Fe3AuN (Pm-3m) by r2SCAN → ρ_calc 10.75 g/cc, formation energy ΔEcp relative to the most competing phases -5 meV/atom, cohesive energy per atom 4.51 eV atom⁻¹, Fermi-level density of states 0.48 per eV per atom
orthorhombic Pd4ZnSi (Pnma) by r2SCAN → ρ_calc 10.12 g/cc, formation energy ΔEcp relative to the most competing phases 38 meV/atom, cohesive energy per atom 4.32 eV atom⁻¹, Fermi-level density of states 0.33 per eV per atom